First-principles data

With HSE, we obtain for BaSrCu2O4 [Amm2] a largest sphere-integrated Cu moment magnitude of 0.66 μ_B.